Simulation summary

When Ru$_{2}$TaZr (P4/mmm, tetragonal) is calculated with DFT-r2SCAN, the calculated electronic band gap is 0.00 eV.

When MgCu$_{2}$SiTe$_{4}$ (I$\bar{4}$2m, tetragonal) (start: HSE06) is calculated with GW (G0W0@HSE06), the calculated electronic band gap is 1.74 eV.

We ran an optimally tuned hybrid with spin-orbit coupling on Ga$_{2}$Ag$_{2}$Te$_{3}$Se (C2, monoclinic) and found that its calculated electronic band gap is 1.30 eV.

When potassium pyrovanadate (C2/m, monoclinic) is calculated with DFT-HSE06, the calculated electronic band gap is 5.07 eV.